* Al4 C5 Zr2 (space group R3̄m, #166), boron incorporated on the carbon sublattice (BC) (next to 5 Al), 1-in-15 replacement: r²SCAN D(E) averaged from about 0.4 eV below to about 0.4 eV above EF 0.203 states/eV per atom
* Ca1 Ge2 Pd1 Ru1 (space group I4̄m2, #119), copper incorporated on the palladium sublattice (CuPd), 1-in-5 replacement: BLYP D(E) averaged from about 0.4 eV below to about 0.4 eV above EF 0.465 states/eV per atom
* Au3Cu (space group Pm-3m), Nb substituting for Cu, 1 in 8: r²SCAN D(E) averaged from about 0.4 eV below to about 0.4 eV above EF 0.423 states/eV per atom
* Al2 Ir1 Ru3 Ti2 (space group P4/mmm, #123), neutral titanium on the ruthenium site (TiRu) (next to 8 Ti), periodic cell with 32 atoms: MS1 D(E) averaged from about 0.4 eV below to about 0.4 eV above EF 0.441 states/eV per atom
* Al (space group I4/mmm, #139): LDA (remark: doubtful) D(E) averaged from about 0.4 eV below to about 0.4 eV above EF 0.379 states/eV per atom
* Au1 La2 Sb4 (space group P4̄m2, #115), tin incorporated on the antimony sublattice (SnSb) (site 2 of 3), doped with 25% tin: PBEsol D(E) averaged from about 0.4 eV below to about 0.4 eV above EF 0.535 states/eV per atom
* Ag1 Ba1 In1 Mg2 (space group Fmm2, #42): PBEsol D(E) averaged from about 0.4 eV below to about 0.4 eV above EF 0.719 states/eV per atom
* IrPt2 (space group P-3m1): HSE06 D(E) averaged from about 0.4 eV below to about 0.4 eV above EF 1.023 states/eV per atom
* Co1 Ga1 Ni1 Sc1 (space group F4̄3m, #216), manganese incorporated on the scandium sublattice (MnSc), 1-in-8 replacement: PBEsol D(E) averaged from about 0.4 eV below to about 0.4 eV above EF 0.634 states/eV per atom, degree of spin polarisation around EF -3.15 %, net spin magnetisation per cell 8.53 μ_B, maximum site-projected spin moment 2.779 μ_B
* Al2 As4 In5 N3 (space group R3m, #160), phosphorus incorporated on the arsenic sublattice (PAs) (site 4 of 4), doped with 8.33% phosphorus: v2-sregTM D(E) averaged from about 0.4 eV below to about 0.4 eV above EF 0.077 states/eV per atom
* La2Ag3CuAl4 (space group P-4m2): r²SCAN D(E) averaged from about 0.4 eV below to about 0.4 eV above EF 0.590 states/eV per atom
* Co6 Ni1 Ti5 (space group C2/m, #12), neutral titanium on the cobalt site (TiCo) (next to 5 Co, 1 Ni and 7 Ti), periodic cell with 24 atoms: r2SCAN+rVV10 D(E) averaged from about 0.4 eV below to about 0.4 eV above EF 0.657 states/eV per atom, degree of spin polarisation around EF 27.88 %, net spin magnetisation per cell 7.766 μ_B, maximum site-projected spin moment 1.191 μ_B